Q: What does DFT-r2SCAN give for La-doped polar orthorhombic ZrO<sub>2</sub> (Pca2₁) with La on 12.5% of cation sites and charge-compensating vacancies on 3.12% of O sites (σ = 0, single SQS configuration, Zr<sub>28</sub>La<sub>4</sub>O<sub>62</sub>) (remark: not checked against measurements; the polar phase is strongly distorted)?
A: The mean optical permittivity is 4.91.

Task: estimate the DFT-PBEsol result for the polar orthorhombic Pca21 phase of ZrO<sub>2</sub> in which strontium replaces 6.25% of the cations, filling consecutive cation planes normal to c one at a time, and 3.12% of the oxygen atoms are removed for charge balance (fully relaxed Zr<sub>30</sub>Sr<sub>2</sub>O<sub>62</sub> supercell) (remark: not checked against measurements).
Answer: mean optical permittivity 5.36

Task: estimate the DFT-PBEsol result for gadolinium-doped HfO<sub>2</sub>, monoclinic P21/c polymorph, 6.25% cation-site substitution, 1.56% of O sites vacant as compensation (σ = 0, single SQS configuration, Hf<sub>30</sub>Gd<sub>2</sub>O<sub>63</sub>) (remark: not checked against measurements).
Answer: mean optical permittivity 4.88

Task: estimate the r²SCAN+rVV10 result for t-phase Hf<sub>0.5</sub>Zr<sub>0.5</sub>O<sub>2</sub> (P42/nmc) with 9.38% Co (cation-site basis) and 4.69% compensating O vacancies (O-site basis) (σ = 0, single SQS configuration, Zr<sub>15</sub>Hf<sub>14</sub>Co<sub>3</sub>O<sub>61</sub>) (remark: not checked against measurements; the tetragonal cell is distorted, and is tetragonal only on average).
Answer: mean optical permittivity 4.88

Task: estimate the r²SCAN+rVV10 result for polar orthorhombic (Pca21) HfO<sub>2</sub> with Sr on 6.25% of the cation sites and compensating vacancies on 3.12% of the O sites, with the dopants filling adjacent cation planes in turn, normal to the polar phase's b axis (fully relaxed Hf<sub>30</sub>Sr<sub>2</sub>O<sub>62</sub> supercell) (remark: not checked against measurements).
Answer: mean optical permittivity 4.62

Q: What does DFT-HSE06 give for polar orthorhombic (Pca2_1) ZrO<sub>2</sub>, Al on 12.5% of cation sites, Ti on 6.25% of cation sites, compensating O vacancies on 3.12% of O sites (σ = 0, single SQS configuration, Zr<sub>26</sub>Al<sub>4</sub>Ti<sub>2</sub>O<sub>62</sub>) (remark: not checked against measurements; the polar phase is strongly distorted)?
A: The mean optical permittivity is 4.46.

Task: estimate the DFT-HSE06 result for polar orthorhombic (Pca21) HfO2 with Y on 6.25% of the cation sites and compensating vacancies on 1.56% of the O sites (stress-free, one quasi-random Hf30Y2O63 cell) (remark: not checked against measurements).
Answer: mean optical permittivity 4.36

Q: What does r²SCAN+rVV10 give for tetragonal HfO<sub>2</sub> (P42/nmc) (on a (111) polar-phase template at -1% epitaxial strain, each phase in its own minimum-energy orientation) (remark: not checked against measurements)?
A: The mean optical permittivity is 4.77.

Q: What does r²SCAN+rVV10 give for polar orthorhombic (Pca2_1) Hf<sub>0.5</sub>Zr<sub>0.5</sub>O<sub>2</sub>, Al on 3.12% of cation sites, Ga on 3.12% of cation sites, compensating O vacancies on 1.56% of O sites (σ = 0, single SQS configuration, Hf<sub>15</sub>Zr<sub>15</sub>AlGaO<sub>63</sub>) (remark: not checked against measurements)?
A: The mean optical permittivity is 4.81.

Task: estimate the DFT (LDA) result for polar orthorhombic (Pca21) ZrO2 with Y on 12.5% of the cation sites and Nb on 12.5% of the cation sites (stress-free, one quasi-random Zr24Y4Nb4O64 cell) (remark: not checked against measurements).
Answer: mean optical permittivity 5.59

Task: estimate the DFT (LDA) result for t-phase HfO<sub>2</sub> (P42/nmc) with 3.12% Sr (cation-site basis) and 1.56% compensating O vacancies (O-site basis) (epitaxially strained to the (111) plane of the polar phase at +3% biaxial strain, in its own lowest-energy orientation, single Hf<sub>31</sub>SrO<sub>63</sub> SQS) (remark: not checked against measurements; the tetragonal cell is distorted, and is tetragonal only on average).
Answer: mean optical permittivity 5.08

Q: What does DFT (LDA) give for bismuth-doped ZrO<sub>2</sub>, monoclinic P21/c polymorph, 18.8% cation-site substitution, 4.69% of O sites vacant as compensation (σ = 0, single SQS configuration, Zr<sub>26</sub>Bi<sub>6</sub>O<sub>61</sub>) (remark: not checked against measurements)?
A: The mean optical permittivity is 5.65.